Simulation summary

| Compound | System | Functional | Remark | Result |
|---|---|---|---|---|
| amorphous oxide of In and Ga in the atomic ratio 3:1 | O atom (neighbours In at 2.10 Å (which has 5 O), In at 2.18 Å (5 O), In at 2.35 Å (5 O), In at 2.38 Å (5 O); 2.6 Å from the defect) at an O vacancy holding two H (charge 0; as two H on metals; the missing O was bonded to 4 In; nearest metals In at 2.2 Å, In at 2.2 Å, In at 2.2 Å, In at 2.4 Å and In at 3.7 Å) | DFT-r2SCAN | not checked against measurements; a learned potential made the glass; with the core hole its sign may differ | initial-state O 1s core-level shift (CLS) from the mean O binding energy in the defect-free film 0.13 eV; initial-state O 1s core-level shift (CLS) from the same atom's binding energy in the pristine structure -0.30 eV |
| amorphous oxide of In and Zn in the atomic ratio 1:1 | O atom (bonded to 1 In and 2 Zn; 2.92 Å from the defect) at an O vacancy holding one H (charge +1; as H on metal; the missing O was bonded to 1 In and 2 Zn; nearest metals Zn at 1.8 Å, In at 2.1 Å, Zn at 2.4 Å, Zn at 3.4 Å and Zn at 3.5 Å) | DFT-r2SCAN | not checked against measurements; a learned potential made the glass; the structure isn't a minimum in HSE06; without the cell's charged background, about 0.2 eV higher per unit of positive charge; with the core hole its sign may differ | initial-state O 1s core-level shift (CLS) from the mean O binding energy in the defect-free film 0.10 eV; initial-state O 1s core-level shift (CLS) from the same atom's binding energy in the pristine structure 0.14 eV |
| amorphous oxide of Ga and Zn in the atomic ratio 1:2 | O atom (bonded to 4 Zn; 2.96 Å from the defect) at interstitial H (charge -1; as H on metal; nearest metals Zn at 1.6 Å, Zn at 1.8 Å, Ga at 3.2 Å, Ga at 3.4 Å and Zn at 3.5 Å) | DFT-r2SCAN | not checked against measurements; a learned potential made the glass; usually not the lowest form at this charge; includes a lasting rearrangement of the glass; without the cell's charged background, about 0.2 eV higher per unit of positive charge; with the core hole its sign may differ | initial-state O 1s core-level shift (CLS) from the mean O binding energy in the defect-free film -0.22 eV; initial-state O 1s core-level shift (CLS) from the same atom's binding energy in the pristine structure -0.47 eV |
| amorphous oxide of Ga and Zn in the atomic ratio 5:1 | O atom (bonded to 2 Ga and 1 Zn; 2.93 Å from the defect) at an O vacancy (charge 0; the missing O was bonded to 3 Ga; nearest metals Ga at 1.5 Å, Ga at 1.5 Å, Ga at 2.4 Å, Ga at 2.9 Å and Ga at 3.3 Å) | DFT-r2SCAN | not checked against measurements; a learned potential made the glass; with the core hole its sign may differ | initial-state O 1s core-level shift (CLS) from the mean O binding energy in the defect-free film -0.57 eV; initial-state O 1s core-level shift (CLS) from the same atom's binding energy in the pristine structure -0.29 eV |
| amorphous oxide of In and Zn in the atomic ratio 2:1 | O atom (bonded to 3 In; 2.73 Å from the defect) at an O vacancy (charge +2; the missing O was bonded to 3 In and 1 Zn; nearest metals Zn at 2.0 Å, In at 2.4 Å, In at 2.5 Å, In at 2.6 Å and In at 3.3 Å) | DFT-r2SCAN | not checked against measurements; a learned potential made the glass; without the cell's charged background, about 0.2 eV higher per unit of positive charge; with the core hole its sign may differ | initial-state O 1s core-level shift (CLS) from the mean O binding energy in the defect-free film -0.35 eV; initial-state O 1s core-level shift (CLS) from the same atom's binding energy in the pristine structure 0.25 eV |
| amorphous oxide of In and Ga in the atomic ratio 1:5 | O atom (bonded to 3 Ga; 3.30 Å from the defect) at an O vacancy (charge +2; the missing O was bonded to 3 Ga; nearest metals Ga at 1.8 Å, Ga at 2.0 Å, Ga at 2.3 Å, Ga at 2.5 Å and Ga at 3.2 Å) | DFT-r2SCAN | not checked against measurements; a learned potential made the glass; includes a lasting rearrangement of the glass; without the cell's charged background, about 0.2 eV higher per unit of positive charge; with the core hole its sign may differ | initial-state O 1s core-level shift (CLS) from the mean O binding energy in the defect-free film 0.72 eV; initial-state O 1s core-level shift (CLS) from the same atom's binding energy in the pristine structure 0.33 eV |
| amorphous indium gallium zinc oxide with an atomic ratio of In:Ga:Zn = 2:1:3 | O atom (bonded to 2 In and 2 Zn; 3.13 Å from the defect) at an O vacancy (charge +2; the missing O was bonded to 2 In and 2 Zn; nearest metals Zn at 1.8 Å, In at 2.6 Å, Zn at 2.6 Å, In at 2.7 Å and In at 3.4 Å) | DFT-r2SCAN | not checked against measurements; a learned potential made the glass; includes a lasting rearrangement of the glass; without the cell's charged background, about 0.2 eV higher per unit of positive charge; with the core hole its sign may differ | initial-state O 1s core-level shift (CLS) from the mean O binding energy in the defect-free film -0.04 eV; initial-state O 1s core-level shift (CLS) from the same atom's binding energy in the pristine structure 0.18 eV |
| amorphous In2O3 | O atom (bonded to 4 In; to 3 In without the defect; 3.95 Å from the defect) at interstitial H (charge -1; as a hydroxyl; nearest metals In at 2.5 Å, In at 2.6 Å, In at 2.6 Å, In at 2.7 Å and In at 3.0 Å) | DFT-r2SCAN | not checked against measurements; a learned potential made the glass; it may ionize in a larger cell; metals trap two of the electrons, and in HSE06 such forms are almost never as stable as charge +1; includes a lasting rearrangement of the glass; without the cell's charged background, about 0.2 eV higher per unit of positive charge; with the core hole its sign may differ | initial-state O 1s core-level shift (CLS) from the mean O binding energy in the defect-free film -0.32 eV; initial-state O 1s core-level shift (CLS) from the same atom's binding energy in the pristine structure -0.42 eV |
| amorphous In-Zn oxide (In:Zn = 1:5) | O atom (bonded to 1 In and 3 Zn; 2.41 Å from the defect) at interstitial H (charge -1; as H on metal; nearest metals Zn at 1.6 Å, Zn at 1.6 Å, Zn at 2.6 Å, Zn at 2.7 Å and Zn at 2.9 Å) | DFT-r2SCAN | not checked against measurements; a learned potential made the glass; the structure isn't a minimum in HSE06; usually not the lowest form at this charge; includes a lasting rearrangement of the glass; without the cell's charged background, about 0.2 eV higher per unit of positive charge; with the core hole its sign may differ | initial-state O 1s core-level shift (CLS) from the mean O binding energy in the defect-free film 0.11 eV; initial-state O 1s core-level shift (CLS) from the same atom's binding energy in the pristine structure -0.12 eV |
| amorphous indium gallium zinc oxide with an atomic ratio of In:Ga:Zn = 1:1:4 | O atom (bonded to 2 Ga and 2 Zn; to 2 Ga and 1 Zn without the defect; 3.07 Å from the defect) at an O vacancy with one H 4.2 Å away (charge -1; as H on metal; the missing O was bonded to 1 In and 3 Zn; the metals nearest to the vacant site are Ga at 1.5 Å, In at 1.8 Å, Zn at 2.5 Å, Zn at 2.6 Å and Zn at 3.3 Å) | DFT-r2SCAN | not checked against measurements; a learned potential made the glass; metals trap two of the electrons, and in HSE06 such forms are almost never as stable as charge +1; without the cell's charged background, about 0.2 eV higher per unit of positive charge; with the core hole its sign may differ | initial-state O 1s core-level shift (CLS) from the mean O binding energy in the defect-free film 0.14 eV; initial-state O 1s core-level shift (CLS) from the same atom's binding energy in the pristine structure -0.05 eV |
| amorphous indium gallium zinc oxide with an atomic ratio of In:Ga:Zn = 2:3:1 | O atom (bonded to 2 In and 1 Zn; to 3 In without the defect; 1.66 Å from the defect) at interstitial H (charge -1; as a hydroxyl; nearest metals Zn at 2.2 Å, In at 2.4 Å, In at 2.6 Å, In at 2.8 Å and Ga at 3.3 Å) | DFT-r2SCAN | not checked against measurements; a learned potential made the glass; metals trap two of the electrons, and in HSE06 such forms are almost never as stable as charge +1; without the cell's charged background, about 0.2 eV higher per unit of positive charge; with the core hole its sign may differ | initial-state O 1s core-level shift (CLS) from the mean O binding energy in the defect-free film -1.05 eV; initial-state O 1s core-level shift (CLS) from the same atom's binding energy in the pristine structure -0.51 eV |
| amorphous oxide of In and Zn in the atomic ratio 5:1 | O atom (bonded to 3 In; to 4 In without the defect; 1.37 Å from the defect) at interstitial H (charge -1; as a hydroxyl; nearest metals Zn at 2.4 Å, In at 2.6 Å, In at 2.6 Å, In at 2.7 Å and In at 2.9 Å) | DFT-r2SCAN | not checked against measurements; a learned potential made the glass; metals trap two of the electrons, and in HSE06 such forms are almost never as stable as charge +1; includes a lasting rearrangement of the glass; without the cell's charged background, about 0.2 eV higher per unit of positive charge; with the core hole its sign may differ | initial-state O 1s core-level shift (CLS) from the mean O binding energy in the defect-free film -0.37 eV; initial-state O 1s core-level shift (CLS) from the same atom's binding energy in the pristine structure -0.19 eV |
| amorphous In-Ga oxide (In:Ga = 1:2) | O atom (bonded to 1 In and 2 Ga; 3.40 Å from the defect) at an O vacancy (charge +2; the missing O was bonded to 1 In and 2 Ga; nearest metals In at 2.4 Å, Ga at 2.5 Å, Ga at 2.6 Å, Ga at 2.8 Å and Ga at 3.2 Å) | DFT-r2SCAN | not checked against measurements; a learned potential made the glass; includes a lasting rearrangement of the glass; without the cell's charged background, about 0.2 eV higher per unit of positive charge; with the core hole its sign may differ | initial-state O 1s core-level shift (CLS) from the mean O binding energy in the defect-free film -0.21 eV; initial-state O 1s core-level shift (CLS) from the same atom's binding energy in the pristine structure 0.28 eV |
| amorphous In-Ga-Zn oxide (In:Ga:Zn = 4:2:3) | O atom (bonded to 1 In, 1 Ga and 1 Zn; 2.74 Å from the defect) at an O vacancy (charge 0; the missing O was bonded to 2 In and 2 Zn; nearest metals Zn at 1.8 Å, In at 1.9 Å, Zn at 2.1 Å, In at 2.4 Å and Ga at 3.4 Å) | DFT-r2SCAN | not checked against measurements; a learned potential made the glass; with the core hole its sign may differ | initial-state O 1s core-level shift (CLS) from the mean O binding energy in the defect-free film 0.12 eV; initial-state O 1s core-level shift (CLS) from the same atom's binding energy in the pristine structure 0.32 eV |
| amorphous oxide of Ga and Zn in the atomic ratio 1:5 | O atom (bonded to 1 Ga and 3 Zn; 2.68 Å from the defect) at an O vacancy (charge 0; the missing O was bonded to 2 Ga and 1 Zn; nearest metals Ga at 1.5 Å, Ga at 1.5 Å, Zn at 2.1 Å, Zn at 3.0 Å and Zn at 3.4 Å) | DFT-r2SCAN | not checked against measurements; a learned potential made the glass; with the core hole its sign may differ | initial-state O 1s core-level shift (CLS) from the mean O binding energy in the defect-free film 0.30 eV; initial-state O 1s core-level shift (CLS) from the same atom's binding energy in the pristine structure -0.10 eV |
| amorphous indium gallium zinc oxide with an atomic ratio of In:Ga:Zn = 1:4:1 | O atom (neighbours Ga at 1.82 Å (which has 4 O), Zn at 1.93 Å (3 O), In at 2.11 Å (6 O)), pristine, quenched model 4 | DFT-r2SCAN | not checked against measurements; a learned potential made the glass | initial-state O 1s core-level shift (CLS) from the mean O binding energy in the defect-free film -0.58 eV |
| amorphous oxide of Ga and Zn in the atomic ratio 2:1 | O atom (bonded to 2 Ga; 3.20 Å from the defect) at an O vacancy holding one H (charge +1; as H on metal; the missing O was bonded to 3 Ga; nearest metals Ga at 1.8 Å, Ga at 1.9 Å, Ga at 2.9 Å, Ga at 3.5 Å and Zn at 3.5 Å) | DFT-r2SCAN | not checked against measurements; a learned potential made the glass; without the cell's charged background, about 0.2 eV higher per unit of positive charge; with the core hole its sign may differ | initial-state O 1s core-level shift (CLS) from the mean O binding energy in the defect-free film -0.09 eV; initial-state O 1s core-level shift (CLS) from the same atom's binding energy in the pristine structure 0.28 eV |
| amorphous In-Ga-Zn oxide (In:Ga:Zn = 3:2:1) | O atom (bonded to 3 In and 1 Ga; 3.75 Å from the defect) at interstitial H (charge -1; as H on metal; nearest metals In at 1.8 Å, In at 2.2 Å, Zn at 2.8 Å, In at 3.2 Å and Ga at 3.4 Å) | DFT-r2SCAN | not checked against measurements; a learned potential made the glass; usually not the lowest form at this charge; without the cell's charged background, about 0.2 eV higher per unit of positive charge; with the core hole its sign may differ | initial-state O 1s core-level shift (CLS) from the mean O binding energy in the defect-free film 0.08 eV; initial-state O 1s core-level shift (CLS) from the same atom's binding energy in the pristine structure -0.16 eV |
| amorphous indium gallium zinc oxide with an atomic ratio of In:Ga:Zn = 5:1:6 | O atom (bonded to 4 In; 3.52 Å from the defect) at interstitial H (charge -1; as H on metal; nearest metals Zn at 1.6 Å, In at 2.6 Å, Zn at 2.7 Å, Ga at 3.1 Å and Zn at 3.1 Å) | DFT-r2SCAN | not checked against measurements; a learned potential made the glass; usually not the lowest form at this charge; includes a lasting rearrangement of the glass; without the cell's charged background, about 0.2 eV higher per unit of positive charge; with the core hole its sign may differ | initial-state O 1s core-level shift (CLS) from the mean O binding energy in the defect-free film 0.29 eV; initial-state O 1s core-level shift (CLS) from the same atom's binding energy in the pristine structure 0.13 eV |
| amorphous In-Ga-Zn oxide (In:Ga:Zn = 4:1:1) | O atom (bonded to 4 In; 3.58 Å from the defect) at an O vacancy holding one H (charge -1; as H on metal; the missing O was bonded to 4 In; nearest metals In at 1.8 Å, In at 2.1 Å, In at 2.5 Å, In at 2.5 Å and Ga at 3.4 Å) | DFT-r2SCAN | not checked against measurements; a learned potential made the glass; it may ionize in a larger cell; metals trap two of the electrons, and in HSE06 such forms are almost never as stable as charge +1; without the cell's charged background, about 0.2 eV higher per unit of positive charge; with the core hole its sign may differ | initial-state O 1s core-level shift (CLS) from the mean O binding energy in the defect-free film -0.07 eV; initial-state O 1s core-level shift (CLS) from the same atom's binding energy in the pristine structure -0.17 eV |
| amorphous oxide of In and Zn in the atomic ratio 1:2 | O atom (bonded to 2 In and 2 Zn; 2.69 Å from the defect) at an O vacancy with two H 4.1 and 4.2 Å away (charge 0; as two H on metals; the missing O was bonded to 4 In; the metals nearest to the vacant site are In at 2.3 Å, In at 2.6 Å, In at 2.6 Å, In at 2.8 Å and Zn at 3.0 Å) | DFT-r2SCAN | not checked against measurements; a learned potential made the glass; with the core hole its sign may differ | initial-state O 1s core-level shift (CLS) from the mean O binding energy in the defect-free film -0.12 eV; initial-state O 1s core-level shift (CLS) from the same atom's binding energy in the pristine structure 0.03 eV |
| amorphous oxide of In and Ga in the atomic ratio 2:1 | O atom (bonded to 3 In; 3.61 Å from the defect) at an O vacancy (charge +2; the missing O was bonded to 2 In and 1 Ga; nearest metals In at 2.2 Å, In at 2.2 Å, Ga at 2.9 Å, In at 3.1 Å and Ga at 3.2 Å) | DFT-r2SCAN | not checked against measurements; a learned potential made the glass; without the cell's charged background, about 0.2 eV higher per unit of positive charge; with the core hole its sign may differ | initial-state O 1s core-level shift (CLS) from the mean O binding energy in the defect-free film -0.47 eV; initial-state O 1s core-level shift (CLS) from the same atom's binding energy in the pristine structure -0.01 eV |
| amorphous indium gallium zinc oxide with an atomic ratio of In:Ga:Zn = 1:1:2 | O atom (bonded to 2 Ga and 1 Zn; 2.64 Å from the defect) at interstitial H (charge -1; as a hydroxyl; nearest metals Zn at 2.4 Å, Zn at 2.5 Å, Zn at 2.5 Å, Ga at 2.5 Å and Zn at 2.9 Å) | DFT-r2SCAN | not checked against measurements; a learned potential made the glass; it may ionize in a larger cell; metals trap two of the electrons, and in HSE06 such forms are almost never as stable as charge +1; without the cell's charged background, about 0.2 eV higher per unit of positive charge; with the core hole its sign may differ | initial-state O 1s core-level shift (CLS) from the mean O binding energy in the defect-free film 0.04 eV; initial-state O 1s core-level shift (CLS) from the same atom's binding energy in the pristine structure 0.00 eV |
| amorphous oxide of In and Zn in the atomic ratio 1:3 | O atom (bonded to 1 In and 3 Zn; 3.41 Å from the defect) at interstitial H (charge -1; as H on metal; nearest metals Zn at 1.6 Å, Zn at 1.7 Å, In at 3.0 Å, Zn at 3.0 Å and In at 3.1 Å) | DFT-r2SCAN | not checked against measurements; a learned potential made the glass; the structure isn't a minimum in HSE06; usually not the lowest form at this charge; without the cell's charged background, about 0.2 eV higher per unit of positive charge; with the core hole its sign may differ | initial-state O 1s core-level shift (CLS) from the mean O binding energy in the defect-free film 0.11 eV; initial-state O 1s core-level shift (CLS) from the same atom's binding energy in the pristine structure -0.04 eV |